{"compound": "trigonal TiWNb2C4", "space_group": "P3m1, No. 156", "method": "PBEsol", "volume [A^3/atom]": 10.9}
{"compound": "tetragonal Ti2YN3", "space_group": "I4/mmm, No. 139", "method": "PET-MAD-S 1.6 (machine-learned potential)", "enthalpy of formation [eV per atom]": -1.80}